gas-phase reaction [InEtCl2]2 → 2 InEtCl2; a collision-limit estimate on PBE0-D3(BJ) (remark: not checked against measurements); log10 k_∞ (s⁻¹), upper bound, 200 °C: 5.1; log10 k_∞ (s⁻¹), upper bound, 300 °C: 7.7; log10 k_∞ (s⁻¹), upper bound, 400 °C: 9.5
the gas-phase reaction CoI(CO)4 → CoI(CO)3 + CO; a collision-limit estimate on ωB97M(2)//PBE0-D3(BJ) (remark: not checked against measurements; far from the other functionals; a ground state's spin is unsure); log10 k_∞ (s⁻¹), upper bound, 200 °C: -3.5; log10 k_∞ (s⁻¹), upper bound, 300 °C: 0.4; log10 k_∞ (s⁻¹), upper bound, 400 °C: 3.2
gas-phase reaction Hf(tBu)Cl3 → HfCl3 + tBu; a collision-limit estimate on ωB97M(2)//PBE0-D3(BJ) (remark: not checked against measurements); log10 k_∞ (s⁻¹), upper bound, 200 °C: -12.0; log10 k_∞ (s⁻¹), upper bound, 300 °C: -6.5; log10 k_∞ (s⁻¹), upper bound, 400 °C: -2.6
gas-phase reaction SiF3(NMe2) → SiF2(NMe2) + F; a collision-limit estimate on ωB97M-V//PBE0-D3(BJ) (remark: not checked against measurements); log10 k_∞ (s⁻¹), upper bound, 200 °C: -57.3; log10 k_∞ (s⁻¹), upper bound, 300 °C: -44.3; log10 k_∞ (s⁻¹), upper bound, 400 °C: -35.1
gas-phase reaction Ga(hfac) → Ga + hfac, hfac: hexafluoroacetylacetonato; a collision-limit estimate on ωB97M-V//PBE0-D3(BJ) (remark: not checked against measurements); log10 k_∞ (s⁻¹), upper bound, 200 °C: -31.3; log10 k_∞ (s⁻¹), upper bound, 300 °C: -22.8; log10 k_∞ (s⁻¹), upper bound, 400 °C: -16.8
gas-phase reaction La(SMe)3 → La(SMe)2 + SMe; a collision-limit estimate on ωB97M-V//PBE0-D3(BJ) (remark: not checked against measurements); log10 k_∞ (s⁻¹), upper bound, 200 °C: -22.8; log10 k_∞ (s⁻¹), upper bound, 300 °C: -15.4; log10 k_∞ (s⁻¹), upper bound, 400 °C: -10.2
gas-phase reaction [Ga(vinyl)3]2 → 2 Ga(vinyl)3; a collision-limit estimate on CCSD(T)//PBE0-D3(BJ) (remark: not checked against measurements; the dimer is a loose pair); log10 k_∞ (s⁻¹), upper bound, 200 °C: 12.1
the gas-phase reaction BiH2(NEt2) → BiH2 + NEt2; a collision-limit estimate on CCSD(T)//PBE0-D3(BJ) (remark: not checked against measurements); log10 k_∞ (s⁻¹), upper bound, 200 °C: 0.4; log10 k_∞ (s⁻¹), upper bound, 300 °C: 3.5; log10 k_∞ (s⁻¹), upper bound, 400 °C: 5.7